Calculated properties

CaGaAlS4 (P4/nbm) / r2SCAN+rVV10+SOC / theoretical lowest direct bandgap 3.079 eV
RbNaS (P4/nmm), on the lattice of CsNaS / DD-PBE0 / theoretical lowest direct bandgap 3.904 eV